Calculations on the (010) surface of AgCu2AuSn2 (Cmcm) (18.9 Å film) with HISS (remark: doubtful: it includes the strain energy of another functional's geometry) yield a surface energy per unit area of 0.64 J m-2. Calculations on a (110)-oriented Rh1 Ti2 surface (I4/mmm, No. 139) (thickness t = 10.7 Å) with LDA (remark: doubtful: it includes the strain energy of another functional's geometry) yield a surface energy per unit area of 2.47 J m-2. With PBEsol, we obtain for the (001) surface plane of lanthanum cobaltate (LaCoO3) (Pnma, No. 62) (thickness t = 10.8 Å) (remark: doubtful) a surface energy per unit area of 1.23 J m-2. With LDA, we obtain for the (010) surface of ScNiGe (Pnma) (8.1 Å film) (remark: doubtful: it includes the strain energy of another functional's geometry) a surface energy per unit area of 2.05 J m-2. With HISS, we obtain for a (10-10)-oriented Sb2 Sn1 Ti6 surface (P-62m, No. 189) (thickness t = 18.6 Å) (remark: doubtful: it includes the strain energy of another functional's geometry) a surface energy per unit area of 1.75 J m-2. Calculations on the (11-20) surface of Y3PS2 (P-3m1) (3.9 Å film) with r²SCAN yield a surface energy per unit area of 1.26 J m-2. Calculations on a (110)-oriented Au2 Rh1 Sr8 surface (C2/m, No. 12) (thickness t = 7.6 Å) with r2SCAN+SOC yield a surface energy per unit area of 0.49 J m-2. With MACE-MPA-0 (machine-learned potential), we obtain for the (010) surface of Ba4SrAu (P21/m) (8.4 Å film) a surface energy per unit area of 0.25 J m-2. Calculations on the (11-20) surface of SnGe4S2Se3 (R3m) (3.9 Å film) with LDA (remark: doubtful: it includes the strain energy of another functional's geometry) yield a surface energy per unit area of 0.34 J m-2. Calculations on a (110)-oriented ordered Zr0.5Ti0.5O2 surface (I41md, No. 109) (thickness t = 4.7 Å) with HSE06 yield a surface energy per unit area of 0.87 J m-2. Calculations on a (110)-oriented Heusler ScCu2Ga surface (Fm-3m, No. 225) (thickness t = 8.6 Å) with r2SCAN+SOC yield a surface energy per unit area of 1.52 J m-2. With HSE06, we obtain for the (100) surface of Pd4Au5 (I4/mmm) (4.3 Å film) (remark: doubtful: it includes the strain energy of another functional's geometry) a surface energy per unit area of 1.37 J m-2. With PBEsol, we obtain for the (10-10) surface of ZrPo (P63/mmc) (16.3 Å film) a surface energy per unit area of 0.80 J m-2. With HSE06, we obtain for a (010)-oriented S2 Sn1 Sr1 surface (P21/m, No. 11) (thickness t = 4.1 Å) (remark: doubtful: it includes the strain energy of another functional's geometry) a surface energy per unit area of 0.38 J m-2. With PBEsol, we obtain for a (100)-oriented Cr1 N5 Nb4 surface (I4/m, No. 87) (thickness t = 3.4 Å) a surface energy per unit area of 1.62 J m-2. Calculations on a (110)-oriented ordered LaAs0.5Sb0.5 surface (P4/mmm, No. 123) (thickness t = 15.7 Å) with r²SCAN yield a surface energy per unit area of 0.54 J m-2. With HSE06, we obtain for the (010) surface of ZrRhAs (Pnma) (5.9 Å film) (remark: doubtful: it includes the strain energy of another functional's geometry) a surface energy per unit area of 2.11 J m-2. With SevenNet-l3i5 (machine-learned potential), we obtain for a (11-20)-oriented In1 Ir2 O6 surface (P-31m, No. 162) (thickness t = 10.2 Å) (remark: doubtful: the cells may differ in a second way, such as a distortion that only some of them made, so their differences needn't come from the stated change) a surface energy per unit area of 1.17 J m-2. With r2SCAN+D3(BJ), we obtain for the (100) surface of YRh2Zn2 (P4/mbm) (18.0 Å film) a surface energy per unit area of 2.24 J m-2. With HSE12s+SOC, we obtain for a (110)-oriented Mo1 Pd1 V2 surface (P4/mmm, No. 123) (thickness t = 6.5 Å) (remark: doubtful: it includes the strain energy of another functional's geometry) a surface energy per unit area of 2.26 J m-2. With EAM (force field), we obtain for a (110)-oriented Fe1 Mo2 Ta3 surface (P4/mmm, No. 123) (thickness t = 8.9 Å) a surface energy per unit area of 2.21 J m-2. With HSE06, we obtain for a (110)-oriented Au1 Ca1 Sn1 Y1 surface (F-43m, No. 216) (thickness t = 10.3 Å) (remark: doubtful: it includes the strain energy of another functional's geometry) a surface energy per unit area of 0.71 J m-2. Calculations on a (010)-oriented Cr1 Ga2 Sb2 surface (Ibam, No. 72) (thickness t = 17.5 Å) with LDA (remark: doubtful: it includes the strain energy of another functional's geometry) yield a surface energy per unit area of 0.63 J m-2. Calculations on a (110)-oriented ordered RuGe0.2Si0.8 surface (P4/mmm, No. 123) (thickness t = 6.2 Å) with N12 (remark: doubtful: it includes the strain energy of another functional's geometry) yield a surface energy per unit area of 1.97 J m-2. With EAM (force field), we obtain for a (110)-oriented Al3 Co2 Fe1 surface (P4/mmm, No. 123) (thickness t = 8.0 Å) a surface energy per unit area of 1.17 J m-2. Calculations on a (010)-oriented Ag2 Si1 Te3 surface (Cc, No. 9) (thickness t = 6.6 Å) with MACE-MPA-0 (machine-learned potential) yield a surface energy per unit area of 0.19 J m-2. With HSE12+SOC, we obtain for a (100)-oriented As1 Li2 S4 Tl1 surface (I-42m, No. 121) (thickness t = 9.9 Å) (remark: doubtful: it includes the strain energy of another functional's geometry) a surface energy per unit area of 0.24 J m-2. With vdW-DF-C09, we obtain for a (110)-oriented Cu1 Ru2 Sc3 surface (P4/mmm, No. 123) (thickness t = 4.5 Å) (remark: doubtful: it includes the strain energy of another functional's geometry) a surface energy per unit area of 2.09 J m-2. Calculations on a (100)-oriented Bi1 O5 Rb1 Sr2 surface (Immm, No. 71) (thickness t = 6.3 Å) with r2SCAN+D3(BJ) yield a surface energy per unit area of 0.90 J m-2. Calculations on a (100)-oriented Mo1 Nb1 W1 surface (C2/m, No. 12) (thickness t = 7.8 Å) with PET-MAD-S 1.6 (machine-learned potential) yield a surface energy per unit area of 3.21 J m-2. Calculations on a (10-10)-oriented Ru1 Si1 Zn2 surface (P63/mmc, No. 194) (thickness t = 3.4 Å) with PBEsol yield a surface energy per unit area of 1.81 J m-2. Calculations on a (0001)-oriented Pt3 Te8 surface (R-3, No. 148) (thickness t = 3.6 Å) with MACE-MPA-0 (machine-learned potential) yield a surface energy per unit area of 0.33 J m-2.